{"compound": "In2Mo5O10", "space_group": "C2/m", "method": "r²SCAN", "remark": "the magnetic order is undecided", "largest atomic moment [μB]": 0.24, "magnetisation [T]": 0.00, "size of the spin polarisation at Fermi level [%]": 0.00}
{"compound": "Na26Li2Mg24RhBi25", "space_group": "#75", "method": "r2SCAN+rVV10", "density [g/cm³]": 4.97, "energy above competing phases [meV/atom]": 38, "cohesive energy [eV/atom]": 2.35, "states at Fermi level [per eV per atom]": 0.23}